Simulation summary

AuAl2 (Fm-3m), Ge migration by the vacancy mechanism, on Al's site, paired with a vacancy of Al
functional: DFT (r2SCAN)
QTAIM (Bader) net atomic charge of Ge at the saddle point: 0.20 e
m_Ge at the TS: 0 μB
relaxation volume ΔV_rel at the transition state: 2.7 Å^3
shortest Ge-Au interatomic distance at the saddle point: 2.45 angstrom
shortest Ge-Al interatomic distance at the saddle point: 2.99 angstrom

germanium, point defect Au(Ge), at the measured lattice, charge +1
functional: DFT (r2SCAN)
remark: the ground state's spin is unsure
net Bader charge of one germanium atom located 2.4 Å from the centre of the defect: 0.08 e
mean Bader charge per atom for 3 Ge atoms lying 2.5 Å from the defect center: 0.17 e
net Bader charge of one germanium atom located 3.9 Å from the centre of the defect: 0.00 e
mean Bader charge per atom for 8 Ge atoms lying 4.0 Å from the defect center: 0.01 e
mean Bader charge per atom for 2 Ge atoms lying 4.1 Å from the defect center: 0.00 e

Si0.5Ge0.5(100) with Si–OH and Ge–H on every dimer, alternating sides along the dimer row, surface Ge atom (bonded to O, 2 Si and Ge; 3.0 Å below the adsorbate-free surface's top heavy atom) beside intact adsorbed RuO4, coverage 0.82 per nm²
functional: r2SCAN on r2SCAN+rVV10 geometries
remark: one random arrangement of the alloy; at best metastable, as a reacted form is lower; a bond of the surface opens
ground-state QTAIM charge of Ge: 0.12 e
final-state partial charge on Ge from Bader analysis, including the charge of the core hole: -0.24 e

an extra Ge atom in amorphous sp²-bonded BN, charge +1, mean over cells' lowest sites
functional: DFT (r2SCAN)
remark: the glass is a bond-switching model; the guest binds to a flaw of the glass in some cells
electrons lost by Ge according to Bader charge analysis: 0.95 e
total spin magnetic moment: 1 μB

orthorhombic iridium monosilicide (Pnma), diffusion of interstitial Ge, axes b < a < c
functional: DFT (r2SCAN)
Bader charge on Ge in the most stable configuration: 0.46 e
μ(Ge) in the lowest-energy state: 0 μB
relaxation volume in the lowest-energy state: 17.2 Å^3
shortest Ge–Ir interatomic distance in the most stable configuration: 2.41 angstrom
shortest Ge–Si interatomic distance in the most stable configuration: 2.42 angstrom

bare Pt(111), Ge atom (in GeH; bonded to H, and to 3 Pt of the surface) of reacted GeH4 (split into GeH (on Pt) and 3 × H (on Pt)), coverage 0.94 per nm²
functional: r2SCAN on r2SCAN+rVV10 geometries
remark: other products may be lower
ground-state QTAIM charge of Ge: 0.96 e
final-state partial charge on Ge from Bader analysis, including the charge of the core hole: 0.66 e
Bader electrons gained by the adsorbate upon core-hole creation (overestimates the charge transfer): 1.23

one excess Ge atom in organosilicate low-k dielectric (SiCOH) with 1/4 of bridges as CH2, charge 0, mean over cells
functional: DFT (r2SCAN)
remark: the glass is a bond-switching model
Bader net charge qB of Ge at the top of the migration barrier: 0.48 e
transition-state total magnetic moment for migration: 0.0 μB
NN distance of Ge (migration transition state, TS): 1.67 angstrom
transition-state strain energy of the glass matrix for migration: 2.52 eV

interstitial Ge in amorphous Ta39Al14N47, relaxed from the largest voids, mean over sites
functional: DFT (r2SCAN)
remark: a learned potential made the glass
QB(Ge) at the TS of the lowest-Ea hop: -0.73 e
volume enclosed by the zero-flux surfaces around Ge at the lowest-barrier hop's saddle point: 20.4 Å^3
magnetic moment of Ge at the saddle point of the lowest-barrier hop: 0 μB
distance between Ge and the closest neighboring atom at the saddle point of the lowest-barrier jump: 2.36 angstrom